{"formula": "CaY2CF4", "sg": "R3m", "xc": "r²SCAN", "D_calc [g/cm^3]": 4.10, "energy relative to competing phases [meV atom⁻¹]": 250, "cohesive energy [eV/atom]": 5.71}
{"formula": "Sr2MnFeO6", "sg": "R3m", "xc": "r2SCAN+U", "atomic volume [Å^3/atom]": 11.9}